Computed values

1. AuCd3Sc4(110) [P4/mmm]: r²SCAN surface energy 1.2 J/m2
2. Li3Cu13 [Amm2], (111) surface: r²SCAN surface energy 1.3 J/m2
3. scheelite-type barium tungstate(114) [I41/a]: r²SCAN surface energy 0.6 J/m2
4. Ag2O6TeZr(20-25) [R-3]: r²SCAN surface energy 1.1 J/m2
5. CuGaTe4Zn2(102) [I-42m]: r²SCAN surface energy 0.4 J/m2
6. CaGeNi2Sb(103) [I4mm], non-spin-polarized: r²SCAN surface energy 0.8 J/m2
7. monoclinic gadolinium molybdate(110): r2SCAN+U surface energy 0.6 J/m2
8. BaSrCu2O4 [P4/mmm], (001) surface: r²SCAN surface energy 1.0 J/m2